We ran CCSD(T)//ωB97X-D3(BJ) on the gas-phase ion-pair process e⁻ + NiCl(OH) → NiCl⁺ + OH⁻ + e⁻ (remark: not checked against measurements) and found that its thermodynamic threshold energy at 0 K is 11.33 eV. We ran r2SCAN-D4//PBE0-D3(BJ) on the gas-phase reaction Ru(EtCp)(dmpd) + NH3 → Ru(dmpd)(NH2) + EtCpH (dmpd: 2,4-dimethylpentadienyl) (remark: not checked against measurements) and found that its ΔH_298K for the reaction is 224.0 kJ/mol. When In-N bond breaking by HF(aq) in InN modeled as an InCl2(H2O)-NH2 cluster (explicit solvation by 3 further H2O, 1 mol dm⁻³ etchant, mechanism in which the metal first coordinates the new ligand) is calculated with LC-ωPBE-D3(BJ)/SMD//B3LYP-D4 (remark: this method missed its lab check; the change with temperature is unreliable; the metal has fewer neighbors than in many solids, so may react far more easily than its film; the metal may hold too few waters; ωB97M-V's barriers on metals are below measured ones), the decadic logarithm of the Eyring–Polanyi rate per bond in s⁻¹ at 80 °C with etchant at 1 mol dm⁻³ is 3.6. When the Nb(Ga) defect in gallium arsenide (charge q = 0, 2S = 2, n_def = 1×10²⁰ cm⁻³) is calculated with HSE06 (partly with r2SCAN force constants) + T-matrix and Boltzmann transport (remark: the same calculation in r2SCAN missed its lab check; leaves out scattering by the defect's spin or reorientation; from a small supercell, whose images affect the defect strongly), the phonon thermal conductivity at 200 K is 46.8 W m⁻¹ K⁻¹, the phonon thermal conductivity at 400 K is 25.0 W m⁻¹ K⁻¹ and the phonon thermal conductivity at 600 K is 16.9 W m⁻¹ K⁻¹. When ZnCu2Zr (No. 225) is calculated with PBEsol + Boltzmann transport with electron-phonon scattering (remark: the same calculation in r2SCAN missed its lab check; the phonons aren't converged), the ρph(295 K) is 20.4 micro-ohm cm and the carrier mean free path of the electrons at 295 K, as the ρλ product over the electron-phonon resistivity is 7.36 nm. We ran r2SCAN+rVV10 on a gain peak (mostly the O-H stretch of hydrogen-bonded OH bonded to Si; the lower in wavenumber of 2 such) in the infrared difference spectrum (after less before, reacting groups only, field normal to the surface, 20 cm-1 line width) of the step O-H* + O-Hf(C5H5)(NMe2)2* → (O)2Hf(C5H5)(NMe2)* + HNMe2 (earlier: HfCp(NMe2)3 binds at O-H and loses NMe2 as HNMe2) on amorphous SiO2 slab bearing 4.1 OH per square nanometer of surface (lateral cell size 1.5 nm²) (remark: such values missed their lab check in r2SCAN+rVV10; one small patch, and a learned potential made the glass; the product may have lower forms) and found that its harmonic normal-mode frequency is 3171 1/cm. We ran PBE0-D3(BJ) on the gas-phase reaction ZnF2 + H2S → ZnF(SH) + HF and found that its transition-state imaginary wavenumber (magnitude) is 590 1/cm, its S-H distance of the breaking bond at the TS is 1.505 Å, its Zn-F distance of the breaking bond at the TS is 1.914 Å, its length of the incipient F-H bond at the first-order saddle point is 1.349 Å and its length of the incipient Zn-S bond at the first-order saddle point is 2.360 Å. When a single-atom Au adsorbate on free-standing puckered SnSe monolayer is calculated with DFT-HSE06 (remark: one charge is never the lowest in HSE06 (negative U); such values missed their lab check), the transition level ε(+1/0) measured from the VBM is 1.12 eV, the transition level ε(+1/0) measured down from the CBM is 0.48 eV, the vacuum-referenced (+1/0) charge transition level is -3.65 eV, the transition level ε(0/−1) measured from the VBM is 0.83 eV, the transition level ε(0/−1) measured down from the CBM is 0.77 eV and the vacuum-referenced (0/-1) charge transition level is -3.95 eV. We ran DFT-r2SCAN on missing O atom with H added, near the boundary of amorphous Al2O3 on amorphous SiO2 (depth in a-Al2O3 = 1.2 Å, relative to interface 1) (remark: one site in one model; a nearby site is lower; a lower state of another sort isn't counted; includes a wider rearrangement of the stack; a lower structure may be missing; not checked against measurements) and found that its energy of reaction for passivation, atoms referenced to H2 molecules, Fermi energy at midgap of a-Al2O3 (negative = exothermic) is -0.60 eV. We ran optB86b-vdW on r2SCAN geometries on Nb vacancy hopping in diniobium nitride (No. 162) (self-diffusion, chemical potentials bounded by the elemental phases or spontaneous vacancy formation, competing compounds not considered) (remark: the same calculation in r2SCAN missed its lab check; diffusion in real samples may be far faster) and found that its activation energy of diffusion with equilibrium vacancies, Nb-rich is 6.19 eV and its activation energy of diffusion with equilibrium vacancies, N-rich is 4.62 eV. We ran DD-RSH-CAM on the Cu(Sn) defect in rutile tin dioxide (No. 136) (remark: this method missed its lab check on levels) and found that its ZPL position for electron capture by a center of charge 0 is 2.13 eV, its Franck-Condon shift dFC for capture of an electron by a center of charge 0 is 1.24 eV, its average phonon energy for electron capture in charge state 0 is 49 meV, its lower bound on the electron–phonon coupling strength (Huang–Rhys S) for electron capture at defect charge 0 is 25.3, its classical barrier for nonradiative electron capture in the 0 charge state is 0.16 eV and its PL peak position for radiative electron capture by the 0 charge state is 0.90 eV. We ran LAK on r2SCAN geometries on an O atom (bonded to 1 In, 1 Ga and 1 Zn at 1.86 to 2.11 Å) in amorphous InGaZnO_x (In/Ga/Zn molar ratio 2/1/2) (undefected host, quenched structure no. 4) (remark: such values missed their lab check; a learned potential made the glass) and found that its C_Q (e²qQ/h) of ¹⁷O is 4.49 MHz. We ran B3LYP-D4/C-PCM with no outer waters on [PtCl2(OH)2(H2O)2] in aqueous solution (octahedral coordination, spin singlet) and found that its O–H distance for the bond involving the most positive hydrogen atom is 0.977 Å, its zero-point energy is 212.0 kJ/mol and its coordination number of the Pt center is 6. We ran r2SCAN ΔSCF on an O atom (neighbours In at 2.07 Å (which has 5 O), In at 2.11 Å (5 O), In at 2.14 Å (6 O)) in amorphous In2O3 (defect-free, quenched sample 3) (remark: not checked against measurements; a learned potential made the glass) and found that its oxygen 1s core-level binding energy minus its mean value in the film without defects is -0.08 eV. We ran r2SCAN ΔSCF on r2SCAN+rVV10 geometries on a surface Cu atom (bonded to 9 Cu, and to N of the adsorbate; 0.1 Å above the adsorbate-free surface's top heavy atom; one of 3 alike) beside adsorbed atomic N on pristine copper (111) substrate (surface coverage 1.14 nm⁻²) and found that its Cu 2p3/2 XPS peak position on a Fermi-referenced binding-energy scale calibrated with one measured line is 932.76 eV, its XPS chemical shift of Cu 2p3/2 from the substrate component is -0.04 eV, its initial-state component of the Cu 2p3/2 binding energy shift with respect to the substrate line is 0.38 eV and its relaxation contribution to the Cu 2p3/2 chemical shift with respect to the substrate peak is -0.42 eV. When SiH(CH3)3 on Ir(111) with 7.8 preadsorbed CH3 per nm² (simulation cell of 1.03 nm² in the surface plane) is calculated with r2SCAN+rVV10//rev-vdW-DF2 (remark: the same calculation in rev-vdW-DF2 missed its lab check on clean surfaces; it may split as it lands), the ΔΔE_ads vs. clean surface (positive = weaker binding) is 0.22 eV. When gaseous FeF (name: iron monofluoride) is calculated with ωB97X-D3(BJ) (remark: a ground state's spin is unsure), the Fe–F separation is 1.783 Å. We ran DFT-r2SCAN on the N(Ge) defect in germanium (at the measured lattice, charge +1, Td symmetry, atom: the defect's N, with 4 Ge as neighbours) and found that its highest local vibrational mode (LVM) frequency with only this atom allowed to move is 372 1/cm, its Einstein-oscillator wavenumber ν̃_E for one atom vibrating along its second-stiffest axis in an otherwise rigid lattice is 371 1/cm and its lowest vibrational wavenumber from the single-atom partial Hessian (all other atoms frozen) is 370 1/cm. When Ni(tmeda) adsorbed on Ni-terminated δ-Ni2Si(100) (axes b < a < c) (tmeda: tetramethylethylenediamine) is calculated with rev-vdW-DF2, the shortest adsorbate-to-substrate Ni–Si bond distance is 2.34 Å, the shortest Ni(adsorbate)–Ni(surface) bond length is 2.39 Å, the shortest adsorbate-to-substrate N–Ni bond distance is 2.08 Å, the maximum C-N bond length within the adsorbate is 1.49 Å, the r(C–C) within the adsorbate is 1.53 Å and the d_Ni–N of the adsorbed species is 2.04 Å. We ran r2SCAN+rVV10 on Ge on In's site beside a vacancy of Se in free-standing monolayer InSe (remark: not checked against measurements) and found that its E_bind (neutral defects, energy cost of separating the pair) is 0.68 eV. We ran DFT-r2SCAN on wurtzite GaN doped with 16.7% Y on the cation sites (zero pressure, one Ga40Y8N48 SQS) (remark: not checked against measurements) and found that its lattice parameter a is 3.292 Å and its c-axis lattice parameter is 5.258 Å. We ran r2SCAN+rVV10 on polar orthorhombic (space group No. 29) Hf0.5Zr0.5O2 with Ge on 6.25% of cation sites and uncompensated V_O on 3.12% of the O sublattice (zero pressure, one Hf15Zr15Ge2O62 SQS) and found that its average Born effective charge of Ge is 2.90 e, its average Born effective charge of Hf is 5.24 e, its average Born effective charge of Zr is 5.34 e and its average Born effective charge of O is -2.65 e. We ran PBE0-D3(BJ)/SMD//B3LYP-D4 on the aqueous cleavage of the Sc-O bond of Sc(OH)2(H2O)-OSc(OH)2(H2O) (a cluster model of Sc2O3) by H2O2 (keeping its O-O bond) (3 further explicit waters, etchant at 1 mol/L, a path on which the metal first binds the new group) (remark: this method missed its lab check; includes the metal's uptake of water; the metal may hold too few waters; forms with a further bridge, which can be much lower, were left out) and found that its Gibbs free energy of the product complex relative to the separated reactants at 25 °C is -42.0 kJ/mol. When gaseous RuO2H2 (name: dihydridodioxoruthenium) is calculated with CCSD(T)//ωB97X-D3(BJ) (remark: not checked against measurements), the vertical ionization energy is 10.99 eV, the adiabatic ionization energy (rearranged cation) is 10.13 eV, the vertical EA is 1.28 eV, the electron affinity (adiabatic) is 1.90 eV and the first VDE of the corresponding monoanion is 2.03 eV. We ran scalar-relativistic PBE0 on the chlorine–mercury neutral-atom pair in isolation (lowest electronic state found, relative to the separated-atom limit) (remark: not checked against measurements) and found that its pair potential V(r) at r = 1.3 Å is 41.10 eV, its pair potential V(r) at r = 1.4 Å is 26.58 eV, its pair potential V(r) at r = 1.5 Å is 16.82 eV, its pair potential V(r) at r = 1.6 Å is 10.29 eV, its pair potential V(r) at r = 1.8 Å is 3.084 eV and its pair potential V(r) at r = 2 Å is 0.100 eV. When the gas-phase dissociation MoCp(CO)3⁺ → MoCp(CO)2 + CO⁺ is calculated with ωB97M-V//ωB97X-D3(BJ) (remark: not checked against measurements), the 0 K dissociation energy is 9.01 eV. When the reaction O-H* + Ru(EtCp)2 → O-Ru(EtCp)* + EtCpH (Ru(EtCp)2 = bis(ethylcyclopentadienyl)ruthenium) on 4H-SiC(0001), with one OH on each top Si atom (0.98 nm² cell) is calculated with ωB97M-V//r2SCAN+rVV10 (remark: not checked against measurements; on the hexagonally stacked one of this polytype's two terraces; the gaseous product is hardly bound there), the final-state energy with products adsorbed, relative to reactants at infinite separation is 1.92 eV. We ran DFT-r2SCAN on an O atom (bonded to 3 In and 1 Zn; 3.00 Å from the defect) at an O vacancy holding two H (charge 0; as two H on metals; the missing O was bonded to 3 In and 1 Zn; nearest metals Zn at 1.9 Å, In at 2.1 Å, In at 2.2 Å, In at 2.7 Å and Zn at 3.2 Å) in a-In-Zn-O (cation ratio In:Zn = 1:1) (remark: not checked against measurements; a learned potential made the glass; with the core hole its sign may differ) and found that its O 1s binding energy shift in the initial-state approximation, relative to the O mean in the pristine film is 0.16 eV and its defect-induced initial-state shift in the O 1s binding energy of the same atom is 0.17 eV. When gaseous SiOF (name: fluorooxosilicon) is calculated with ωB97M-V without VV10//ωB97X-D3(BJ), the electric dipole moment is 2.81 D. When the reaction N-H* + Mo(C6H6)2 → N-Mo(C6H6)(C6H6·H)* on amorphous Si3N4 film surface with NH2 and NH site densities of 4.3 and 4.3 nm⁻², respectively (lateral cell area: 1.16 nm²) is calculated with r2SCAN+rVV10 (remark: this method missed its lab check on barriers; a lower path may exist; an approximate top, which may be no true saddle; its edge-sharing tetrahedra may be unusually reactive; one patch of a glass that a learned potential made; the slab has a lower form), the activation barrier from the adsorbed state is 1.82 eV. We ran DFT-r2SCAN on an O atom (bonded to 1 In and 2 Ga; 3.91 Å from the defect) at interstitial H (charge +1; as a hydroxyl; nearest metals Zn at 2.4 Å, In at 2.6 Å, In at 2.6 Å, Ga at 2.9 Å and Ga at 3.0 Å) in amorphous InGaZnO_x (In/Ga/Zn molar ratio 1/2/1) (remark: such values missed their lab check; a learned potential made the glass) and found that its C_Q (e²qQ/h) of ¹⁷O is 5.10 MHz and its EFG tensor asymmetry is 0.29. We ran HSE06 on r2SCAN geometries on an O atom (bonded to 1 In and 3 Zn; 3.61 Å from the defect) at an O vacancy holding two H (charge +2; as one H on metal and a hydroxyl; the missing O was bonded to 1 In and 3 Zn; nearest metals Zn at 1.9 Å, Zn at 2.2 Å, In at 2.3 Å, Zn at 2.8 Å and Zn at 3.1 Å) in a-In-Zn-O (cation ratio In:Zn = 1:5) (remark: such values missed their lab check; a learned potential made the glass; the sign means little, as η is near 1) and found that its C_Q (e²qQ/h) of ¹⁷O is 1.19 MHz.